DFT results

Zr20Sb12N3Br (P-31m) by r2SCAN meta-GGA → net magnetic moment μ 0.00 μB/atom
Nb3Rh (P4/mmm), (110) surface plane by r2SCAN meta-GGA → work function Φ 3.76 eV